crystal  space group  method  M<sub>tot</sub> (noncollinear) [μB per formula unit]
rhombohedral Ba<sub>2</sub>Ti<sub>5</sub>ReO<sub>14</sub>  R-3m, #166  r2SCAN+U, by a search for non-collinear orders  0.00
pyroxmangite (MnSiO<sub>3</sub>)  P-1, #2  r2SCAN+U, by a search for non-collinear orders  0.00
post-perovskite Fe<sub>2</sub>O<sub>3</sub>  -  r2SCAN+U, by a search for non-collinear orders  0.00
orthorhombic NaMn<sub>2</sub>FeO<sub>4</sub>  Pmn2<sub>1</sub>, #31  r2SCAN+U, by a search for non-collinear orders  5.00